DFT results

| compound | system | functional | remark | shortest bond from adsorbate O to surface Si [Å] | shortest bond from adsorbate O to surface Mo [Å] |
|---|---|---|---|---|---|
| atomic O on Mo$_{3}$Si(110), Si termination, precovered by 14.8 O per nm² | slab cell with a surface area of 1.35 nm² | rev-vdW-DF2 | the surface itself rearranges; the layer rearranges into a higher form than its reference, and a lower one may exist; the layer has a lower arrangement that the search missed | 1.60 | 2.10 |